DFT results

[r2SCAN+rVV10] RuTeSe (P2₁3): D_calc = 8.60 g/cc, energy relative to competing phases = 12 meV/atom, cohesive energy (E_coh) = 4.41 eV/atom
[DFT-r2SCAN] Fe₅Pt₂ (I4/mmm): theoretical electronic band gap = 0.00 eV
[DFT-HSE06] HfAl₄Si₂C₆ (P3̄m1): theoretical electronic band gap = 0.13 eV
[DFT-r2SCAN] Li2CaO2 (P-3m1): D_calc = 2.74 g/cc, energy relative to competing phases = 26 meV/atom, cohesive energy (E_coh) = 4.63 eV/atom
[DFT-r2SCAN] Si2AsH4 (R-3), (0001) surface: E_surf = 0.02 J/m²
[DFT-r2SCAN] CoBeSi (Pnma): volume = 10.8 Å³ per atom
[DFT-r2SCAN] BaBi₂O₄ (P1): D_calc = 7.89 g/cc, energy relative to competing phases = 109 meV/atom, cohesive energy (E_coh) = 4.29 eV/atom
[DFT-r2SCAN] Ti₆N₇ (Cm): D_calc = 4.91 g/cc, energy relative to competing phases = 38 meV/atom, cohesive energy (E_coh) = 6.54 eV/atom, total density of states (TDOS) at E_F = 0.27 per eV per atom
[DFT-r2SCAN] Be₂Sc₂Al₄O₁₁ (C2/c), (311̄) slab: E_surf = 1.63 J/m²
[DFT-r2SCAN] AgCr2F7 (Imma), (010) surface: E_surf = 0.83 J/m²
[BEEF-vdW, on RPBE's structures] Mg₈AlSi₇As₁₆ (P4̄), (112) slab, slab: large: BEEF-vdW chlorine adsorption energy E_ads = -1.16 eV
[r2SCAN+D3] PtS₂ (platinum disulfide) (P3̄m1): interlayer slip barrier per unit area = 4.38 meV/Å^2, energy barrier for interlayer sliding at the more resistant gap if two exist = 4.38 meV/Å^2